Crystal  Method  Remark  Result
junction between BaTiO<sub>3</sub> and K<sub>0.5</sub>Ag<sub>0.5</sub>TaO<sub>3</sub> (substrate: BaTiO<sub>3</sub>(001))  a dielectric-dependent hybrid + SOC  this method failed a lab check: barrier for electrons  conduction band discontinuity ΔE<sub>c</sub> (positive if higher in K<sub>0.5</sub>Ag<sub>0.5</sub>TaO<sub>3</sub>) 0.319 eV
Ta<sub>3</sub>N<sub>5</sub> (001) (Cmcm) contacted by Nb<sub>5</sub>Si<sub>3</sub> (101) (I4/mcm)  r²SCAN+rVV10 with HSE06 band edges  this method failed a lab check: a barrier's change between two metals on one substrate  electron barrier height 0.278 eV; hole barrier height 1.96 eV
film of Ru (0001) on Si-terminated La<sub>2</sub>SiO<sub>5</sub> (010) (X1 oxyorthosilicate type)  r²SCAN+rVV10 with HSE06 band edges  -  electron barrier height 2.27 eV
PbCl<sub>2</sub> (100) (Pnma) on top of InP (110) (F-43m)  r²SCAN+rVV10 with HSE06 band edges  -  valence band discontinuity ΔE<sub>v</sub> (positive if higher in PbCl<sub>2</sub>) -1.96 eV; conduction band discontinuity ΔE<sub>c</sub> (positive if higher in PbCl<sub>2</sub>) 0.913 eV
BaSe (100) (Fm-3m) on a ZnTe (110) (F-43m) substrate  r²SCAN+rVV10  -  ideal work of separation 0.296 J/m²; minimum atom–atom distance between film and substrate 2.47 angstrom; interfacial dipole energy -1.31 eV
NaF (100) (Fm-3m) on top of KCl (100) (Fm-3m)  r²SCAN+rVV10 with HSE06 band edges  -  valence band discontinuity ΔE<sub>v</sub> (positive if higher in NaF) -1.87 eV; conduction band discontinuity ΔE<sub>c</sub> (positive if higher in NaF) 0.368 eV
SnF<sub>3</sub> (100) (Fm-3m) on top of HoNiSb (100) (F-43m)  r²SCAN+rVV10 with HSE06 band edges  4f levels left out  valence band discontinuity ΔE<sub>v</sub> (positive if higher in SnF<sub>3</sub>) -3.30 eV; conduction band discontinuity ΔE<sub>c</sub> (positive if higher in SnF<sub>3</sub>) 0.261 eV
Fd-3m LaNi2(110) on P-3m1 Ba3MgNb2O9(11-20)  r²SCAN+rVV10 with HSE06 band edges  this method failed a lab check: a barrier's change between two metals on one substrate  electron barrier height 0.133 eV; hole barrier height 4.13 eV
CdBr<sub>2</sub>/HfNI van der Waals heterostructure  HSE06 with r²SCAN's spin-orbit shift  -  calculated E<sub>g</sub>(HfNI) 1.37 eV; calculated E<sub>g</sub>(CdBr<sub>2</sub>) 4.38 eV
MgMoN<sub>2</sub> (10-10) (P6<sub>3</sub>/mmc) on a CaSnO<sub>3</sub> (010) (Pnma) substrate  r²SCAN+rVV10  -  ideal work of separation 1.87 J/m²; minimum atom–atom distance between film and substrate 2.03 angstrom; interfacial dipole energy 0.290 eV
film of W (110) on ZnO (11−20) (wurtzite type)  r²SCAN+rVV10  -  interfacial distance 1.74 angstrom
GdGaO<sub>3</sub> (100) (Pnma) contacted by TiN (100) (Fm-3m)  r²SCAN+rVV10 with HSE06 band edges  this method failed a lab check: a barrier's change between two metals on one substrate; 4f levels left out  electron barrier height 1.41 eV; hole barrier height 4.41 eV